DFT results

Crystal  Case  Functional  Nb(central)–N(leaving) Wiberg index  net atomic charge of the niobium centre from intrinsic atomic orbitals [e]  Partial charge on the leaving nitrogen from intrinsic atomic orbital analysis [e]
the second transition state in the aqueous cleavage of the Nb-N bond of NbO(OH)2-NHNbO(OH)2 (a cluster model of the oxidised surface of a nitride of Nb) by HF  3 further explicit waters, etchant at 1 mol/L, a path on which the metal first binds the new group; at this point: H transfer  ωB97M-V/SMD//B3LYP-D4  0.36  1.80  -0.95